Calculated properties

ordered GaP0.5As0.5 (100) (space group Pmn2_1), 4.0 Å slab by HSE06@PBE => ionization energy 6.1 eV
LiBiCl4 (space group C2/m), sheet, 2 layers by HSE06@PBE => ionization energy 8.1 eV